Q: What does scalar-relativistic MP2 give for the B–B pair (neutral atoms, isolated) (lowest electronic state found, relative to the separated-atom limit) (remark: not checked against measurements)?
A: The interatomic potential at 0.05 Å is 5357.7 eV, the interatomic potential at 0.07 Å is 3455.4 eV, the interatomic potential at 0.1 Å is 2108.3 eV, the interatomic potential at 0.125 Å is 1517.2 eV, the interatomic potential at 0.15 Å is 1140.0 eV and the interatomic potential at 0.2 Å is 692.0 eV.

Task: estimate the scalar-relativistic ωB97M-V result for a two-atom system of uncharged Se and Ag in free space (lowest electronic state found, relative to the separated-atom limit) (remark: not checked against measurements).
Answer: interatomic potential at 0.7 Å 763.8 eV, interatomic potential at 0.8 Å 471.6 eV, interatomic potential at 0.9 Å 291.7 eV, interatomic potential at 1 Å 178.8 eV, interatomic potential at 1.1 Å 110.4 eV and interatomic potential at 1.2 Å 69.06 eV